formula & symmetry & case & theory & remark & result & experimental value \\
\hline
Ti2CrN3 & Immm & (010)-oriented surface, 8.3 Å thick layer & optB86b-vdW & doubtful: it includes the strain energy of another functional's geometry & E_surf 1.47 J/m² & - \\
Si3Ge2Sn & P3m1 & - & PET-OMat-S (machine-learned potential) & - & single-crystal elastic constant C44 35.97 GPa & - \\
ordered Hf0.5Zr0.5O2 & Pmmn & (010)-oriented surface, 5.4 Å thick layer & DFT (PBE) & - & E_surf 1.65 J/m² & - \\
ordered ZnS0.5Se0.5 & R3m & (11-20)-oriented surface, 7.9 Å thick layer & HSE06@PBE & - & electron affinity χ 3.51 eV & - \\
Ti5CN4 & C2/m & neutral Vac(Ti) center (next to 2 C and 4 N), simulation box of 30 atoms & DFT (PBEsol) & - & density of states within about 0.4 eV of the Fermi energy 0.292 states/eV per atom & - \\
TiCoGe2Si2 & R3m & neutral Co(Ti) center, simulation box of 24 atoms & RPBE & - & density of states within about 0.4 eV of the Fermi energy 0.477 states/eV per atom & - \\
In2AlGaO6 & Cm & - & r2SCAN meta-GGA & doubtful & hole effective mass mh* harmonically averaged over directions 3.711 m_e & - \\
2H-WTe2 & P63/mmc & two-dimensional crystal, 2-layer slab & rev-vdW-DF2 & - & average distance from each atom to its closest neighbor 2.735 Å; thickness d from the bottommost to the topmost atom 10.74 Å; average spacing between neighboring layers 7.099 Å & - \\
Ir4NiPd3Ge3Si5 & Pm & - & DFT (PBEsol) & - & density of states within about 0.4 eV of the Fermi energy 0.291 states/eV per atom; mixing enthalpy with respect to Pm Ir4Ni4Ge3Si5 and Pm Ir4Pd4Ge3Si5 8.847 meV/atom & - \\
GeSc2Te4 & I-4m2 & (100)-oriented surface, 5.9 Å thick layer & DFT (PBE) & - & electron affinity χ 4.16 eV & - \\
BaSrPb2O6 & Imm2 & - & SevenNet-0 (machine-learned potential) & doubtful: the cell and its end members may not have kept one structure & mixing enthalpy with respect to Imma BaPbO3 and Imma SrPbO3 4.043 meV/atom & - \\
SnPtS2Se2 & P3m1 & neutral O(i) center, 24-site supercell, all Δμ = 0 relative to the elemental phases & r²SCAN+D3(BJ)-ATM & - & formation enthalpy -0.84 eV & - \\
Sn2S2SeTe & P1 & As(S) center (site 4 of 4), on 1 of 8 sublattice sites & r²SCAN+D3(BJ) & - & a-axis length 3.836 Å; b lattice parameter 6.793 Å; c 12.58 Å; average distance from the dopant site to its 3 nearest neighbors 2.695 Å; relative variation of the volume per atom -0.433 % & - \\
ordered GaAs0.5Sb0.5 & R3m & neutral Vac(Ga) center (next to 4 As), simulation box of 32 atoms & DFT (PBEsol) & - & density of states within about 0.4 eV of the Fermi energy 0.242 states/eV per atom & - \\
Sr3Nb2TiO9 & P-3m1 & neutral Nb vacancy, 30-atom cell & DFT (PBEsol) & - & mean outward displacement of first-shell atoms from the defect site 0.106 Å; max. displacement of host atoms 0.356 Å & - \\
HfO2 & Pca21 & - & RPBE & - & calculated band gap 4.44 eV & HfO2 (monoclinic, P21/c): band gap = 6.0 eV (approximate) \\
ZrSiC2 & R3m & N(C) center (next to 1 Si), +3.6% biaxial strain in the (0001) plane (indexed on the ordered cell), 1 in 14 & DFT (PBEsol) & - & a-axis length 3.402 Å; c 16.46 Å; average distance from the dopant atom to the nearest neighboring atom 1.858 Å; relative variation of the volume per atom -0.427 % & - \\
In2CS & P3m1 & Sn(In) center (4-fold site), doped with 5.56% tin, biaxially strained by +1% in the ordered crystal's own (0001) plane & DFT (PBE) & - & highest spin moment of any atom 0.238 Bohr magnetons & - \\
ordered InSe0.75S0.25 & Pmn21 & two-dimensional crystal, 2-layer slab & PBE+D3(BJ) & - & effective mass of electrons 0.17 m_e & - \\
InTe & P-6m2 & two-dimensional crystal, 3-layer slab & PBE+D3 & - & electron affinity χ 4.07 eV & - \\
GeSb2Se4 & - & two-dimensional crystal & DFT-LDA & doubtful & work function 5.09 eV & - \\
VCoNiSi6 & I4mm & - & DFT (PBE) & - & average volume per atom 13.7 A^3/atom & - \\
Li2NbBiO6 & R-3 & (11-20)-oriented surface, 10.4 Å thick layer & DFT (PBE) & - & electron affinity χ 6.12 eV & - \\
SnGe2SeTe2 & P3m1 & (11-20) surface, 6.3 Å film & HSE06@PBE & - & calculated band gap 1.01 eV & - \\